First-principles data

| crystal | symmetry | system | method | remark | result |
|---|---|---|---|---|---|
| LiAg2Ge (lithium silver germanide) | Fm-3m, No. 225 | geometry optimized at the r²SCAN level | r2SCAN + Boltzmann transport with a constant relaxation time | this method missed its lab check on Hall coefficients for a constant mean free path | ordinary Hall coefficient R0 in the weak-field limit at 295 K (negative for electron-like carriers) 1.92 ×10⁻¹⁰ m³/C |
| YPd2O4 (yttrium palladium oxide) | I41/a, No. 88 | geometry optimized at the r²SCAN level | HSE06 + Boltzmann transport with a constant relaxation time | the same calculation in r2SCAN missed its lab check on Hall coefficients for a constant mean free path; the mean Hall coefficient's sign depends on the scattering that is assumed; so anisotropic that a polycrystal's value can lie far from the mean; numerically unsure, as it hardly conducts in one direction | weak-field ordinary Hall coefficient at 295 K with the magnetic field along the a axis -3.38 ×10⁻¹⁰ m³/C; ordinary Hall coefficient R0 in the low-field limit (T = 295 K, H ∥ c, negative for electrons) 0.638 ×10⁻¹⁰ m³/C; ordinary RH at 295 K (low-field limit, directional average, negative if electron-like) -2.04 ×10⁻¹⁰ m³/C |
| Ti2Ag | I4/mmm | - | r2SCAN + Boltzmann transport with electron-phonon scattering | this method missed its lab check on Hall coefficients for a constant mean free path | weak-field ordinary Hall coefficient at 295 K with the magnetic field along the a axis 2.67 ×10⁻¹⁰ m³/C; ordinary Hall coefficient R0 in the low-field limit (T = 295 K, H ∥ c, negative for electrons) 2.38 ×10⁻¹⁰ m³/C; ordinary RH at 295 K (low-field limit, directional average, negative if electron-like) 2.57 ×10⁻¹⁰ m³/C; phonon-limited Hall mobility at 295 K from direction-averaged transport coefficients 11 cm²/Vs |
| ScRh3Si7 | R-3c | r2SCAN structure | HSE06 + Boltzmann transport with a constant mean free path | the same calculation in r2SCAN missed its lab check; the mean Hall coefficient's sign depends on the scattering that is assumed; so anisotropic that a polycrystal's value can lie far from the mean | weak-field ordinary Hall coefficient at 295 K with the magnetic field along the a axis -27.1 ×10⁻¹⁰ m³/C; ordinary Hall coefficient R0 in the low-field limit (T = 295 K, H ∥ c, negative for electrons) -45.9 ×10⁻¹⁰ m³/C; ordinary RH at 295 K (low-field limit, directional average, negative if electron-like) -33.3 ×10⁻¹⁰ m³/C |
| tetragonal BMo | - | geometry optimized at the r²SCAN level | LAK + Boltzmann transport with a constant mean free path | the same calculation in r2SCAN missed its lab check | weak-field ordinary Hall coefficient at 295 K with the magnetic field along the a axis -1.15 ×10⁻¹⁰ m³/C; ordinary Hall coefficient R0 in the low-field limit (T = 295 K, H ∥ c, negative for electrons) -0.677 ×10⁻¹⁰ m³/C; ordinary RH at 295 K (low-field limit, directional average, negative if electron-like) -0.994 ×10⁻¹⁰ m³/C |
| Ba-Ir-In compound BaIr2In9 | P6/mmm, No. 191 | geometry optimized at the r²SCAN level | LAK + Boltzmann transport with a constant relaxation time | the same calculation in r2SCAN missed its lab check on Hall coefficients for a constant mean free path | weak-field ordinary Hall coefficient at 295 K with the magnetic field along the a axis 15.8 ×10⁻¹⁰ m³/C; ordinary Hall coefficient R0 in the low-field limit (T = 295 K, H ∥ c, negative for electrons) 22.2 ×10⁻¹⁰ m³/C; ordinary RH at 295 K (low-field limit, directional average, negative if electron-like) 17.9 ×10⁻¹⁰ m³/C |
| TaRuP (tantalum ruthenium phosphide) | Pnma, No. 62 | r2SCAN cell and atomic positions, with c > a > b | HSE06 + Boltzmann transport with a constant mean free path | the same calculation in r2SCAN missed its lab check; a component's sign depends on the scattering that is assumed; so anisotropic that a polycrystal's value can lie far from the mean | weak-field ordinary Hall coefficient at 295 K with the magnetic field along the a axis 8.79 ×10⁻¹⁰ m³/C; low-field Hall coefficient R0 for H ∥ b at T = 295 K -2.57 ×10⁻¹⁰ m³/C; ordinary Hall coefficient R0 in the low-field limit (T = 295 K, H ∥ c, negative for electrons) -11.2 ×10⁻¹⁰ m³/C; ordinary RH at 295 K (low-field limit, directional average, negative if electron-like) -1.67 ×10⁻¹⁰ m³/C |
| B20 RhSi | P213 | r2SCAN structure | r2SCAN + spin-orbit coupling + Boltzmann transport with a constant relaxation time | the same calculation in r2SCAN missed its lab check on Hall coefficients for a constant mean free path; the mean Hall coefficient's sign depends on the scattering that is assumed | ordinary Hall coefficient R0 in the weak-field limit at 295 K (negative for electron-like carriers) -48.0 ×10⁻¹⁰ m³/C |